DFT results

| formula | case | functional | remark | quadrupole coupling C_Q of ⁶⁷Zn [MHz] |
|---|---|---|---|---|
| amorphous indium gallium zinc oxide with an atomic ratio of In:Ga:Zn = 2:1:1 | Zn atom (bonded to 4 O at 1.92 to 2.00 Å), defect-free, quenched sample 1 | r2SCAN with semicore states | such values missed their lab check; a learned potential made the glass | -14.8 |
| am-InGaZnO4 | Zn atom (bonded to 4 O; 3.34 Å from the defect) at an O vacancy holding one H (charge -1; as H on metal; the missing O was bonded to 1 In, 2 Ga and 1 Zn; nearest metals Ga at 2.0 Å, Zn at 2.0 Å, Ga at 2.2 Å, In at 2.4 Å and Zn at 3.3 Å) | HSE06 on r2SCAN geometries | such values missed their lab check; a learned potential made the glass; it may ionize in a larger cell; metals trap two of the electrons, and in HSE06 such forms are almost never as stable as charge +1 | -22.4 |
| amorphous indium gallium zinc oxide with an atomic ratio of In:Ga:Zn = 4:2:3 | Zn atom (bonded to 4 O at 1.92 to 2.07 Å), defect-free, quenched sample 5 | HSE06 on r2SCAN geometries | such values missed their lab check; a learned potential made the glass | -25.5 |
| amorphous In-Ga-Zn oxide (In:Ga:Zn = 1:3:2) | Zn atom (bonded to 4 O at 1.92 to 2.08 Å), defect-free, quenched sample 1 | LAK on r2SCAN geometries | such values missed their lab check; a learned potential made the glass | 23.8 |